Simulation summary

amorphous HfO2 on monolayer MoS2, O atom (bonded to 4 Hf at 2.02 to 2.70 Å; 2.3 Å from the defect's centre; 4.7 Å into the amorphous HfO2 from the interface) at an O vacancy (charge 0; 5.1 Å into the amorphous HfO2 from the interface) in a stack
functional: PBEsol ΔSCF on HSE06+D3(BJ) geometries
remark: atoms' shifts narrowly missed their lab check; one small model of the interface
core-level O 1s binding-energy shift (relative to the same atom without the defect): 0.06 eV
initial-state part of the O 1s shift (relative to the same atom without the defect): 0.19 eV
final-state (screening) part of the O 1s shift (relative to the same atom without the defect): -0.13 eV

amorphous In-Ga-Zn oxide (In:Ga:Zn = 1:4:1), O atom (neighbours Ga at 1.82 Å (which has 4 O), In at 2.17 Å (6 O), Ga at 2.24 Å (5 O); 3.92 Å from the defect) at an O vacancy (charge +2; the missing O was bonded to 2 Ga and 1 Zn; nearest metals Ga at 2.2 Å, Zn at 2.5 Å, Ga at 2.9 Å, Ga at 3.0 Å and Ga at 3.2 Å)
functional: HSE06 ΔSCF on r2SCAN geometries
remark: not checked against measurements; a learned potential made the glass; includes a lasting rearrangement of the glass; without the cell's charged background, about 0.2 eV higher per unit of positive charge
core-level O 1s binding-energy shift (relative to its element's mean in the defect-free film): -0.52 eV